Simulation summary

formula, space group, case, theory, E_surf [J m-2]
GeTe2, I-42d, "(101) surface, ending in half a plane of Te over Te and Ge", r2SCAN+rVV10, 0.41
V-phase Sc2AlSi2(310) surface, -, Si termination above Sc, r2SCAN meta-GGA, 1.34
BaNdSn2S6, Pmc21, "(010) surface, ending in S over S and Ba", r2SCAN meta-GGA, 0.54
strontium titanate(10-14) surface, "R-3c, no. 167", O termination above SrTiO, r2SCAN meta-GGA, 1.25